crystal, system, method, remark, (+2/0) charge transition level above the VBM of GaN [eV]
V_O near the SiO₂/GaN(11̄00) interface, "4.3 Å deep in the a-SiO₂ layer measured from interface 2, bonded to 2 Si", TASK, one site in one model; not converged with the cell's size; the same calculation in HSE06 missed its lab check, 2.01